Calculated properties

Formula & Space group & System & measured & Method & Calculated band-gap energy [eV] \\
\hline
chalcopyrite AgAlS2 & I-42d & - & band gap = 3.13 eV (chalcopyrite) & DD-r²SCANH & 3.6 \\
CdLuNO & Pmma & on the lattice of MgLuNO & - & rev-vdW-DF2 & 0.5 \\
Cs$_{2}$KCuF$_{6}$ & Fm$\bar{3}$m, no. 225 & (111) biaxial strain, ε$_{∥}$ = -2.4%, ε$_{⊥}$ = 0 & - & evGW0@r²SCAN & 6.4 \\
Cd$_{3}$ZnTe$_{4}$ & R3m, no. 160 & - & - & PBE0+SOC & 1.8 \\
Mg$_{2}$AuRh & Fm$\bar{3}$m, no. 225 & - & - & DFT-HSE06 & 0.0 \\
InAlZnO$_{4}$ & R3m, no. 160 & - & - & LMBJ & 3.5 \\
MgV$_{2}$S$_{5}$O & Cm, no. 8 & - & - & DFT (LDA) & 0.7 \\
ZrOsGe & P$\bar{6}$2m, no. 189 & - & - & BEEF-vdW & 0.0 \\